## a-In–Ga–Zn–O with cation ratio In:Ga:Zn = 1:1:4, Zn atom (with a share of the trapped electrons; neighbours O at 1.94 and 2.06 Å; nearest metal Zn at 2.50 Å; 1.07 Å from the defect) at an O vacancy with one H 2.9 Å away (charge -1; as H on metal; the missing O was bonded to 4 Zn; the metals nearest to the vacant site are Zn at 1.1 Å, Zn at 1.6 Å, Zn at 2.2 Å, Zn at 3.2 Å and Zn at 3.3 Å)
DFT (r2SCAN) results
remark: a learned potential made the glass; metals trap two of the electrons, and in HSE06 such forms are almost never as stable as charge +1; includes a lasting rearrangement of the glass
gain ΔNs in sphere-integrated s-state occupation, referenced to the same atom in the defect-free system: 0.14